Compound, System, Theory, Remark, Result
SiClF on (131)-oriented C54 TiSi2 with a mixed Si/Ti terminating layer (crystal axes chosen so that a < b < c), -, r2SCAN+rVV10//rev-vdW-DF2, "the same calculation in rev-vdW-DF2 missed its lab check; some starts fell apart, so it may be short-lived", "formation energy (against HF(g), SiH4(g), HCl(g) and H2(g)) -3.78 eV"
fluorine interstitial (F_i) in a-In-Ga-Zn-O with In:Ga:Zn = 2:2:1, "at a site where it rests at charge -1 as a fluoride ion, with F bonded to In at 2.19 Å, In at 2.25 Å, In at 2.56 Å, Fermi level at the conduction band minimum, against ½F2", HISS, a learned potential made the glass; not checked against measurements; one site in one model; includes a lasting rearrangement of the glass, formation energy (charge -1) -4.04 eV
Si-terminated hexagonal MoSi2(10-11) with adsorbed C2, -, optB88-vdW//rev-vdW-DF2, the same calculation in rev-vdW-DF2 missed its lab check, formation energy (against CH4(g) and H2(g)) 3.72 eV
interstitial O2 in amorphous InGaZnO_x (In:Ga:Zn = 1:3:6), "at a site beside a void where it rests at charge 0 as a triplet O2 molecule, with O bonded to no metal, and O bonded to Zn at 2.43 Å, Fermi level at the conduction band minimum, against O2 gas", HSE06, "a learned potential made the glass; not checked against measurements, and a related check on crystals missed; without dispersion; one site in one model", formation energy (charge 0) 1.13 eV; formation energy (charge -1) 0.50 eV; formation energy (charge -2) 0.06 eV
CNH* on Al-terminated θ-CuAl2(001), -, optB88-vdW//rev-vdW-DF2, the same calculation in rev-vdW-DF2 missed its lab check, "formation energy (against CH4(g), NH3(g) and H2(g)) 1.75 eV"
Al(acac) adsorbed on Mo(110), acac: acetylacetonate, RPBE//rev-vdW-DF2, the same calculation in rev-vdW-DF2 missed its lab check, "formation energy (against Al(s), CH4(g), H2O(g) and H2(g)) 4.44 eV"
HCOO on CO/Rh(111) at a precoverage of 6.0 CO/nm², 1.01 nm² cell, rev-vdW-DF2, this method missed its lab check on clean surfaces, "formation energy (against H2O(g), CH4(g) and H2(g)) 1.09 eV; change in adsorption energy from the clean surface (positive if weaker) -0.04 eV"
nitrogen incorporated in place of oxygen in the amorphous Ga2O3 network, "at an O site originally bonded to Ga at 1.85 Å, Ga at 1.85 Å, Ga at 1.96 Å, Fermi level at the conduction band minimum, against ½N2 and ½O2", r2SCAN, "a learned potential made the glass; not checked against measurements, and a related check on crystals missed; a single hole may be bound too weakly; one site in one model", formation energy (charge 0) 4.97 eV
CH adsorbed on Ir(111) with an O precoverage of 7.8 nm⁻², 1.03 nm² cell, RPBE//rev-vdW-DF2, the same calculation in rev-vdW-DF2 missed its lab check on clean surfaces, formation energy (against CH4(g) and H2(g)) 1.81 eV; change in adsorption energy from the clean surface (positive if weaker) 0.99 eV
a-In-Ga-O (In:Ga = 1:5) containing an F_i defect, "at a site where it rests at charge -1 as a fluoride ion, with F bonded to Ga at 2.03 Å, Ga at 2.09 Å, Fermi level at the conduction band minimum, against ½F2", HSE06 (relaxed in HSE06), a learned potential made the glass; not checked against measurements; one site in one model, formation energy (charge -1) -3.20 eV
nitrogen incorporated in place of oxygen in the amorphous In2O3 network, "at an O site originally bonded to In at 2.12 Å, In at 2.12 Å, In at 2.18 Å, In at 2.25 Å, Fermi level at the conduction band minimum, against ½N2 and ½O2", HISS, "a learned potential made the glass; not checked against measurements, and a related check on crystals missed; a single hole may be bound too weakly; one site in one model", formation energy (charge 0) 5.24 eV
a-In-Zn-O (In:Zn = 1:1) containing an O_i defect, "at a site where it rests at charge 0 as a peroxide ion, with O bonded to Zn at 2.02 Å, In at 2.24 Å, and O bonded to In at 2.19 Å, In at 2.32 Å, Fermi level at the conduction band minimum, against ½O2", HSE06, "a learned potential made the glass; not checked against measurements, and a related check on crystals missed; one site in one model; includes a lasting rearrangement of the glass", formation energy (charge 0) 0.35 eV; formation energy (charge -2) -0.40 eV
adsorbed SiCl2F on Si-terminated CoSi2(111), -, rev-vdW-DF2, this method missed its lab check, "formation energy (against HF(g), SiH4(g), HCl(g) and H2(g)) -3.88 eV"
interstitial F in amorphous In-Ga oxide (In:Ga = 1:1), "at a site where it rests at charge -1 as a fluoride ion, with F bonded to Ga at 1.96 Å, Ga at 1.96 Å, Fermi level at the conduction band minimum, against ½F2", HSE06 (relaxed in HSE06), a learned potential made the glass; not checked against measurements; one site in one model, formation energy (charge -1) -2.71 eV
TaNCl_ad on N-term. ε-TaN(10-11), -, RPBE//rev-vdW-DF2, the same calculation in rev-vdW-DF2 missed its lab check, "formation energy (against Ta(s), HCl(g), NH3(g) and H2(g)) -2.39 eV"
RuOCp adsorbed on Ru(10-15), -, rev-vdW-DF2, this method missed its lab check, "formation energy (against Ru(s), CH4(g), H2O(g) and H2(g)) 3.41 eV"
Ti(CH3)(NH3)Cp2 adsorbed on N/Ti-terminated TiN(100), -, RPBE//rev-vdW-DF2, the same calculation in rev-vdW-DF2 missed its lab check, "formation energy (against Ti(s), CH4(g), NH3(g) and H2(g)) 12.58 eV"
adsorbed CHC(O)CFO on Cu(111), -, optB88-vdW//rev-vdW-DF2, the same calculation in rev-vdW-DF2 missed its lab check, "formation energy (against CH4(g), H2O(g), HF(g) and H2(g)) 5.49 eV"
adsorbed CCHCHCHCCHC on Ni(111), -, r2SCAN+rVV10//rev-vdW-DF2, the same calculation in rev-vdW-DF2 missed its lab check, formation energy (against CH4(g) and H2(g)) 8.85 eV
Pt(cod) adsorbed on Pt(111), "cod: 1,5-cyclooctadiene", RPBE//rev-vdW-DF2, the same calculation in rev-vdW-DF2 missed its lab check, "formation energy (against Pt(s), CH4(g) and H2(g)) 8.26 eV"
interstitial H near the interface of amorphous SiO2 on amorphous InGaZnO4 (model 2), "1.5 Å into the amorphous SiO2 from interface 1, bonded to 1 O at charge +1, bonded to 1 O at charge -1, Fermi level at the VBM of amorphous InGaZnO4, against H2 molecules", HSE06, "one site in one model; includes a wider rearrangement of the stack; the H stays a proton, with its electrons on the stack's own atoms; not checked against measurements", formation energy (charge -1) 3.56 eV
adsorbed CHCHCH on Si-terminated TaSi2(10-12), -, r2SCAN+rVV10//rev-vdW-DF2, the same calculation in rev-vdW-DF2 missed its lab check, formation energy (against CH4(g) and H2(g)) 2.51 eV
adsorbed CH3NC(CH3)NC on Al/Rh-terminated RhAl(110), -, rev-vdW-DF2, this method missed its lab check, "formation energy (against CH4(g), NH3(g) and H2(g)) 4.62 eV"
N vacancy close to the Si3N4/Al0.25Ga0.75N interface for the two polar orientations of Al0.25Ga0.75N, "3.7 Å into the amorphous Si3N4 from interface 2, the N face, (000-1), of Al0.25Ga0.75N against Si3N4, at a site bonded to 3 Si, Fermi level at the VBM of Al0.25Ga0.75N, against N2 molecules", HSE06, one site in one model; includes a wider rearrangement of the stack; the carrier is trapped on other atoms nearby; not converged with the cell's size; not checked against measurements, formation energy (charge 0) 1.51 eV
Mo(N(CH3)2)2(NH2) adsorbed on Mo/N-terminated β-Mo2N(001), -, rev-vdW-DF2, this method missed its lab check, "formation energy (against Mo(s), CH4(g), NH3(g) and H2(g)) 1.25 eV"
a-In-Ga-O (In:Ga = 2:1) containing an F_i defect, "at a site where it rests at charge -1 as a fluoride ion, with F bonded to In at 2.13 Å, In at 2.25 Å, In at 2.45 Å, Fermi level at the conduction band minimum, against ½F2", r2SCAN, a learned potential made the glass; not checked against measurements; one site in one model, formation energy (charge -1) -2.90 eV
interstitial carbon close to the interface of SiO2 with the (1-100) face of 4H-SiC, "0.1 Å into the amorphous SiO2 from interface 1, bonded to 1 C + 1 O + 1 Si at charge +2, bonded to 1 C + 3 Si at charge -2, Fermi level at the VBM of 4H-SiC, against graphite", HSE06, one site in one model; includes a wider rearrangement of the stack; not checked against measurements, formation energy (charge 0) 3.43 eV
chlorine interstitial (Cl_i) in a-In-Ga-Zn-O with In:Ga:Zn = 3:1:1, "at a site where it rests at charge -1 as a chloride ion, with Cl bonded to In at 2.62 Å, In at 2.80 Å, Fermi level at the conduction band minimum, against ½Cl2", HSE06, a learned potential made the glass; not checked against measurements; one site in one model, formation energy (charge -1) -0.34 eV
fluorine interstitial (F_i) in a-In-Ga-Zn-O with In:Ga:Zn = 4:1:1, "at a site where it rests at charge -1 as a fluoride ion, with F bonded to In at 2.19 Å, In at 2.25 Å, Fermi level at the conduction band minimum, against ½F2", HSE06, a learned potential made the glass; not checked against measurements; one site in one model; includes a lasting rearrangement of the glass, formation energy (charge -1) -2.77 eV
Ni(cyclo[CCHCHCHCH])Cp adsorbed on Ni/Si-terminated NiSi(111), -, r2SCAN+rVV10//rev-vdW-DF2, the same calculation in rev-vdW-DF2 missed its lab check, "formation energy (against Ni(s), CH4(g) and H2(g)) 11.07 eV"
adsorbed CH3C(CH)NH2 on Al/Ni-terminated NiAl(110), -, r2SCAN+rVV10//rev-vdW-DF2, the same calculation in rev-vdW-DF2 missed its lab check, "formation energy (against CH4(g), NH3(g) and H2(g)) 2.89 eV"
an O vacancy in amorphous Ga-Zn oxide (Ga:Zn = 2:1), "mean over sites, Fermi level at the conduction band minimum, against ½O2", r2SCAN, a learned potential made the glass; not checked against measurements, formation energy (charge +2) 4.43 eV; formation energy (charge 0) 3.99 eV